Calculated properties

Ni<sub>2</sub>Th (Fd-3m), neutral boron at an interstitial site (B<sub>i</sub>), 24-atom cell, Th-rich by r2SCAN+rVV10 -> formation enthalpy 0.33 eV
HfSSe (P3m1), neutral Se-on-S antisite, 27-atom cell, from the pure elements by optB88-vdW (remark: doubtful: it includes the strain energy of another functional's geometry) -> formation enthalpy 0.69 eV
ordered SnS<sub>0.5</sub>Se<sub>1.5</sub> (Pm), neutral selenium interstitial (Se<sub>i</sub>), 24-atom cell, from the pure elements by PBE+D3(BJ) -> formation enthalpy 1.25 eV
Si3CGe2 (P3m1), neutral Ge vacancy (site 1 of 4), 36-atom cell, from the pure elements by PBE (remark: doubtful) -> formation enthalpy 1.16 eV
ordered Sn<sub>0.2</sub>Si<sub>0.8</sub>C (I-4m2), neutral tin interstitial (Sn<sub>i</sub>), 50-atom cell, from the pure elements by PBE (remark: doubtful: it includes the strain energy of another functional's geometry) -> formation enthalpy 11.76 eV
Al<sub>2</sub>S<sub>3</sub> (R-3c), neutral aluminum interstitial (Al<sub>i</sub>), 30-atom cell, Al-rich by SevenNet-l3i5+D3(BJ) (machine-learned potential) -> formation enthalpy 1.63 eV
O<sub>2</sub>Si (P6<sub>3</sub>22), neutral oxygen vacancy (V<sub>O</sub>) (site 2 of 2), 36-atom cell, O-rich by MACE-MPA-0 (machine-learned potential) -> formation enthalpy 5.93 eV
θ-Al2Cu (I4/mcm), neutral Al-on-Cu antisite, 24-atom cell, Al-rich by revPBE (remark: doubtful: it includes the strain energy of another functional's geometry) -> formation enthalpy 0.39 eV
ordered Ga<sub>0.5</sub>Al<sub>0.5</sub>N (P3m1), neutral gallium interstitial (Ga<sub>i</sub>), 36-atom cell, from the pure elements by PBE -> formation enthalpy 8.90 eV
Au<sub>5</sub>Ca (F-43m), neutral calcium vacancy (V<sub>Ca</sub>), 24-atom cell, Ca-rich by MACE-MPA-0 (machine-learned potential) -> formation enthalpy 3.25 eV
CuPSr (P6<sub>3</sub>/mmc), neutral copper-on-phosphorus antisite (Cu<sub>P</sub>), 24-atom cell, from the pure elements by PET-OMAD-S (machine-learned potential) -> formation enthalpy 3.22 eV
InCuGa2O4 (P-6m2), neutral Cu-on-Ga antisite, 32-atom cell, from the pure elements by MACE-MPA-0 (machine-learned potential) -> formation enthalpy 3.42 eV